Calculated properties

Crystal, Case, Theory, Remark, Adsorption-induced vacuum level shift ΔE_vac (relative to the surface without adsorbate) [eV]
amorphous HfO2 with 6.7 F per nm², "intact adsorbed ClF3, coverage 0.84 per nm²", r2SCAN on r2SCAN+rVV10 geometries, "one small patch, and a learned potential made the glass; the surface is metastable, as it has a lower form; partly dissociated, with a bond stretched by over 18%; at best metastable, as a reacted form is lower", 0.28
bare m-ZrO₂(-111) surface, "intact adsorbed SiH2(NHtBu)2, surface concentration Γ = 0.75 nm⁻²", r2SCAN on r2SCAN+rVV10 geometries, -, -0.63
"Al₂O₃ (amorphous, bare surface)", "reacted BCl3 (split into BCl2 (on Al and O) and Cl (on Al)), surface concentration Γ = 0.90 nm⁻²", r2SCAN on r2SCAN+rVV10 geometries, "one small patch, and a learned potential made the glass; other products may be lower", 0.33
"hydroxylated bixbyite In2O3(111), with 3.4 bridging OH per nm²", "adsorbed product of the step O-H* + Sn(NMe2)4 → O-Sn(NMe2)3* + HNMe2, coverage 0.56 per nm²", r2SCAN on r2SCAN+rVV10 geometries, the product may have lower forms, -0.29
pristine wurtzite ZnO(10-10), "reacted SiMe3Cl (split into C3H9Si (on O) and Cl (on Zn)), surface concentration Γ = 0.75 nm⁻²", r2SCAN on r2SCAN+rVV10 geometries, other products may be lower, -0.22
clean Ge(100)-p(2×2) with buckled dimers, "adsorbed product of the step H2 → H* + H* (H2 dissociates at a bond to H), surface concentration Γ = 0.78 nm⁻²", r2SCAN on r2SCAN+rVV10 geometries, the product may have lower forms, -0.03
"zinc-blende ZnS(110) with one H₂S per outermost Zn, two thirds intact and one third as SH + H", "reacted SiMe3(NMe2) (turned into C5H16NSi (with H from the slab, with no bond to the surface)), surface concentration Γ = 0.82 nm⁻²", r2SCAN on r2SCAN+rVV10 geometries, "the surface is metastable, as it has a lower form; other products may be lower", -1.55
"silanol-terminated SiO₂ (α-cristobalite, (101) face) with 4.9 single ≡Si–OH sites per nm²", "intact adsorbed Al(iPr)3, surface concentration Γ = 0.61 nm⁻²", r2SCAN on r2SCAN+rVV10 geometries, -, 0.26